Computed values

[r2SCAN+SOC] rhombohedral Sb4Se3 in R-3m, free carriers (electrons) (remark: The undoped crystal's own electrons and holes change the coefficient by 10 μV/K or more up to 10¹⁹ per cm³ at 300 K, up to 10²⁰ at 600 K and up to 10²⁰ at 900 K, and the second set's often at heavier doping and lower temperature too. Those values, of which some even have their sign reversed, hang on the gap, and on giving electrons and holes the same relaxation time. r2SCAN usually makes a gap too narrow. HSE06 gives these bands a gap of 0.04 eV): Seebeck coefficient at 600 K and a carrier concentration of 1e+18 cm⁻³ = 16 μV/K, Seebeck coefficient at 600 K and a carrier concentration of 1e+19 cm⁻³ = -23 μV/K, Seebeck coefficient at 600 K and a carrier concentration of 1e+20 cm⁻³ = -165 μV/K, Seebeck coefficient at 600 K and a carrier concentration of 1e+21 cm⁻³ = -61 μV/K
[r2SCAN+SOC] orthorhombic GeSeS in Pmm2, holes (remark: The undoped crystal's own electrons and holes change the coefficient by 10 μV/K or more up to 10¹⁸ per cm³ at 300 K, up to 10¹⁹ at 600 K and up to 10²⁰ at 900 K, and the second set's often at heavier doping and lower temperature too. Those values, of which some even have their sign reversed, hang on the gap, and on giving electrons and holes the same relaxation time. r2SCAN usually makes a gap too narrow. HSE06 gives these bands a gap of 0.92 eV): Seebeck coefficient at 600 K and a carrier concentration of 1e+18 cm⁻³ = -53 μV/K, Seebeck coefficient at 600 K and a carrier concentration of 1e+19 cm⁻³ = 304 μV/K, Seebeck coefficient at 600 K and a carrier concentration of 1e+20 cm⁻³ = 256 μV/K, Seebeck coefficient at 600 K and a carrier concentration of 1e+21 cm⁻³ = 78 μV/K
[r2SCAN+SOC] thallium indium sulfide-III in P63/mmc, free carriers (electrons) (remark: The undoped crystal's own electrons and holes change the coefficient by 10 μV/K or more up to 10¹⁸ per cm³ at 600 K and up to 10¹⁹ at 900 K, and the second set's often at heavier doping and lower temperature too. Those values hang on the gap, and on giving electrons and holes the same relaxation time. r2SCAN usually makes a gap too narrow. HSE06 gives these bands a gap of 0.82 eV): Seebeck coefficient at 600 K and a carrier concentration of 1e+18 cm⁻³ = -437 μV/K, Seebeck coefficient at 600 K and a carrier concentration of 1e+19 cm⁻³ = -308 μV/K, Seebeck coefficient at 600 K and a carrier concentration of 1e+20 cm⁻³ = -131 μV/K
[HSE06+SOC] monoclinic CaTiSi2O7 in C2, free carriers (electrons) (remark: The electrons are so heavy that they may hop rather than move in bands, which the calculation assumes): Seebeck coefficient at 600 K and a carrier concentration of 1e+18 cm⁻³ = -853 μV/K, Seebeck coefficient at 600 K and a carrier concentration of 1e+19 cm⁻³ = -655 μV/K, Seebeck coefficient at 600 K and a carrier concentration of 1e+20 cm⁻³ = -456 μV/K, Seebeck coefficient at 600 K and a carrier concentration of 1e+21 cm⁻³ = -261 μV/K
[r2SCAN+SOC] AgBiTe2 in R-3m, electrons (remark: The undoped crystal's own electrons and holes change the coefficient by 10 μV/K or more up to 10²⁰ per cm³ at 300 K, up to 10²⁰ at 600 K and up to 10²⁰ at 900 K, and the second set's often at heavier doping and lower temperature too. Those values, of which some even have their sign reversed, hang on the overlap, and on giving electrons and holes the same relaxation time. r2SCAN can close a real gap. HSE06 gives these bands a gap of 0.15 eV): Seebeck coefficient at 600 K and a carrier concentration of 1e+18 cm⁻³ = 22 μV/K, Seebeck coefficient at 600 K and a carrier concentration of 1e+19 cm⁻³ = 13 μV/K, Seebeck coefficient at 600 K and a carrier concentration of 1e+20 cm⁻³ = -63 μV/K, Seebeck coefficient at 600 K and a carrier concentration of 1e+21 cm⁻³ = -72 μV/K
[HSE06+SOC] Ag3Sc(AsO4)2 in C2/m, electrons: Seebeck coefficient at 600 K and a carrier concentration of 1e+18 cm⁻³ = -465 μV/K, Seebeck coefficient at 600 K and a carrier concentration of 1e+19 cm⁻³ = -270 μV/K, Seebeck coefficient at 600 K and a carrier concentration of 1e+20 cm⁻³ = -104 μV/K
[HSE06+SOC] hexagonal Sr5P3F in P63/mcm, holes: Seebeck coefficient at 600 K and a carrier concentration of 1e+18 cm⁻³ = 418 μV/K, Seebeck coefficient at 600 K and a carrier concentration of 1e+19 cm⁻³ = 227 μV/K, Seebeck coefficient at 600 K and a carrier concentration of 1e+20 cm⁻³ = 82 μV/K
[r2SCAN+SOC] hexagonal Ba(BF4)(PF6) in P-62m, holes (remark: The holes are so heavy that they may hop rather than move in bands, which the calculation assumes): Seebeck coefficient at 600 K and a carrier concentration of 1e+18 cm⁻³ = 854 μV/K, Seebeck coefficient at 600 K and a carrier concentration of 1e+19 cm⁻³ = 656 μV/K, Seebeck coefficient at 600 K and a carrier concentration of 1e+20 cm⁻³ = 457 μV/K, Seebeck coefficient at 600 K and a carrier concentration of 1e+21 cm⁻³ = 260 μV/K